Calculated properties

Bi2In2Sb2Te9, substitutional Sn impurity at the Bi site (Sn_Bi) in a sheet, site fraction 1/4 by DFT-r2SCAN => work function Φ 5.0 eV
ordered PdGe0.5Si0.5 (P4mm), (110) surface, slab thickness = 9.6 Å by DFT-PBEsol => work function Φ 4.7 eV
Zr5Zn (P4/mmm), (110) surface, slab thickness = 8.9 Å by DFT-r2SCAN => work function Φ 4.0 eV
CaLaPdAu (F-43m), (110) surface, slab thickness = 10.2 Å by DFT-PBEsol => work function Φ 2.8 eV